formula & space group & case & functional & remark & result \\
\hline
In8BiSb & P-3m1 & 1 + 1 superlattice & WC+SOC & doubtful: differences from other cells or methods may come from unequal k-meshes, smearings or other settings & N(E) within ~0.4 eV of E_F 0.491 states/eV per atom \\
hexagonal AlScTe2 & P-6m2, no. 187 & m/n superlattice, m = 2, n = 2 & DFT-PBEsol & - & N(E) within ~0.4 eV of E_F 0.520 states/eV per atom; Hill shear modulus 32.09 GPa; polycrystalline Young's modulus (Hill) 77.28 GPa; frequency of the highest optical mode at Γ in the computed cell 289.9 cm⁻¹; polycrystalline Poisson's ratio ν (Hill average) 0.204; speed of sound (longitudinal, polycrystalline) 3.993 km s⁻¹ \\
orthorhombic Al2NiSc & Cmcm, no. 63 & - & DFT-r2SCAN & - & N(E) within ~0.4 eV of E_F 0.406 states/eV per atom \\
HfZrCu2SnSiP2 & Pmm2 & 1 + 1 superlattice & DFT (LDA) & - & N(E) within ~0.4 eV of E_F 0.195 states/eV per atom \\
monoclinic NbTaS & P21/m, no. 11 & m/n superlattice, m = 2, n = 2 & DFT (LDA) & - & N(E) within ~0.4 eV of E_F 0.566 states/eV per atom \\
trigonal GaAlIn2N3As & P3m1, no. 156 & m/n superlattice, m = 1, n = 1 & MS2 & - & N(E) within ~0.4 eV of E_F 0.073 states/eV per atom \\
TiTaBi & P4/nmm & - & DFT-r2SCAN & doubtful: the average over energy may be far from the value at the Fermi level itself, and can even change the other way & N(E) within ~0.4 eV of E_F 0.632 states/eV per atom \\
tetragonal Pt2SrGeSi & P4/nmm, no. 129 & - & LAK & doubtful: the cells may differ in a second way, such as a distortion that only some of them made, so their differences needn't come from the stated change & N(E) within ~0.4 eV of E_F 0.433 states/eV per atom \\
trigonal CuCo2Ru3 & P3m1, no. 156 & - & MS0 & - & N(E) within ~0.4 eV of E_F 0.718 states/eV per atom; spin polarization near E_F -20.50 %; largest local magnetic moment (spin contribution) 1.991 μB \\
rhombohedral RuFeSrBaO6 & R-3m, no. 166 & m/n superlattice, m = 2, n = 2 & DFT (LDA) & - & N(E) within ~0.4 eV of E_F 0.597 states/eV per atom; spin polarization near E_F 37.65 %; largest local magnetic moment (spin contribution) 3.600 μB \\
orthorhombic RuTa5 & Cmmm, no. 65 & - & DFT-r2SCAN & - & N(E) within ~0.4 eV of E_F 0.760 states/eV per atom \\
hexagonal Cr3Ge & P63/mmc, no. 194 & - & AM05 & - & N(E) within ~0.4 eV of E_F 1.060 states/eV per atom \\
tetragonal Cu3Pd2Ni2Mn & P4mm, no. 99 & m/n superlattice, m = 1, n = 1 & DFT (LDA) & - & N(E) within ~0.4 eV of E_F 0.876 states/eV per atom; spin polarization near E_F 17.19 %; largest local magnetic moment (spin contribution) 2.884 μB \\
Ba8PbGeP2 & P4/mmm & 2 + 2 superlattice & SG4 & - & N(E) within ~0.4 eV of E_F 0.617 states/eV per atom \\
orthorhombic ordered Hf1.5Zr1.5Ru2Ir & Pmma, no. 51 & m/n superlattice, m = 2, n = 2 & DFT-PBEsol & - & N(E) within ~0.4 eV of E_F 0.568 states/eV per atom; Hill shear modulus 74.16 GPa; polycrystalline Young's modulus (Hill) 198.8 GPa; polycrystalline Poisson's ratio ν (Hill average) 0.340; speed of sound (longitudinal, polycrystalline) 4.835 km s⁻¹; transverse sound velocity v_t of the polycrystalline aggregate 2.380 km s⁻¹ \\
L12 AlPt3 & - & - & r2SCAN+rVV10 & - & N(E) within ~0.4 eV of E_F 0.566 states/eV per atom \\
cubic SnAgPd2 & Fm-3m, no. 225 & - & DFT-r2SCAN & - & N(E) within ~0.4 eV of E_F 0.371 states/eV per atom \\
tetragonal CoIrMo2 & P4/mmm, no. 123 & - & DFT-r2SCAN & - & N(E) within ~0.4 eV of E_F 0.629 states/eV per atom \\
CoGe2 & I4/mcm & - & mBEEF & - & N(E) within ~0.4 eV of E_F 0.423 states/eV per atom \\
tetragonal MnCaAsH & P4/nmm, no. 129 & - & DFT (LDA) & - & N(E) within ~0.4 eV of E_F 0.425 states/eV per atom; spin polarization near E_F -27.10 %; largest local magnetic moment (spin contribution) 1.665 μB \\
tetragonal RhRuHf2 & P4/mmm, no. 123 & m/n superlattice, m = 1, n = 1 & MS-PBEl & - & N(E) within ~0.4 eV of E_F 0.667 states/eV per atom \\
tetragonal Mn2WVTa4 & P4/mmm, no. 123 & m/n superlattice, m = 1, n = 1 & DFT-r2SCAN & - & N(E) within ~0.4 eV of E_F 0.680 states/eV per atom \\
tetragonal CoNbTa & P4/nbm, no. 125 & m/n superlattice, m = 2, n = 2 & DFT-PBEsol & - & N(E) within ~0.4 eV of E_F 0.959 states/eV per atom; Hill shear modulus 77.73 GPa; polycrystalline Young's modulus (Hill) 209.3 GPa; polycrystalline Poisson's ratio ν (Hill average) 0.346; speed of sound (longitudinal, polycrystalline) 5.203 km s⁻¹; transverse sound velocity v_t of the polycrystalline aggregate 2.522 km s⁻¹ \\
monoclinic NbTaB3 & C2/m, no. 12 & m/n superlattice, m = 2, n = 2 & DFT-PBEsol & - & N(E) within ~0.4 eV of E_F 0.270 states/eV per atom \\